| crystal | case | functional | remark | solute segregation energy from its most stable site in bulk Ir to the most favourable segregation site (negative for exothermic segregation) [eV] |
|---|---|---|---|---|
| H segregated at the fcc Ir Σ5 (210)[001] symmetric tilt GB | with 1.21 solute atoms per square nanometre | r²SCAN | this method missed its lab check | -0.90 |